DFT results

| crystal | space group | system | functional | remark | calculated band gap [eV] | experimental value |
|---|---|---|---|---|---|---|
| Hg2Mg5Se7 | R3m, no. 160 | - | PBEsol+D3 | - | 0.72 | - |
| ZrS2 | P63/mmc, no. 194 | - | rev-vdW-DF2 | - | 0.00 | ZrS2 (phase not stated): band gap = 1.7 eV (bulk) |
| YMnPdGe2 | I-4m2 | on the lattice of YMnNiGe2 | r2SCAN | - | 0.00 | - |
| perovskite GaNdO3 | - | +3% equibiaxial strain in (001) | PBE0 | doubtful | 5.83 | unstrained GaNdO3 (Pnma): band gap = 3.8 eV (single crystal) |